Crystal  System  Functional  Remark  C 1s binding energy shift vs. C bound to 3 H and N in gaseous TEMAH [eV]
amorphous SiO2 with 4.1 OH per nm²  C atom (bonded to 3 H and N; one of 4 alike) of intact adsorbed Hf(NEtMe)4, coverage 0.69 per nm²  HSE06 ΔSCF on r²SCAN+rVV10 geometries  not checked against measurements; one small patch, and a learned potential made the glass; the surface is metastable, as it has a lower form; at best metastable, as a reacted form is lower  0.10